Computed values

When scandium monogermanide (001) on top of CaSnF$_6$(01$\bar{1}$2) is calculated with r2SCAN+rVV10, the minimum atom–atom distance between film and substrate is 1.98 angstrom and the interfacial dipole is -0.53 eV. We ran DFT-r2SCAN on boron arsenide (110) contacted by Be$_5$Au and found that its interfacial energy σ is 1.18 J m⁻². We ran r2SCAN+rVV10 with HSE06 band edges on silver oxide (100) on top of barium chloride (100) and found that its valence band lineup (film measured from the substrate) is 2.08 eV and its conduction band lineup (film measured from the substrate) is -3.14 eV. When indium tantalate ($\bar{1}$11) covered by palladium(111) is calculated with r2SCAN+rVV10 (remark: this method failed a lab check: a work of adhesion's change between two substrates), the interfacial work of separation is 1.25 J m⁻², the min(W$_{sep}$, 2γ_metal) is 1.25 J m⁻² and the Young's contact angle is 110 degrees.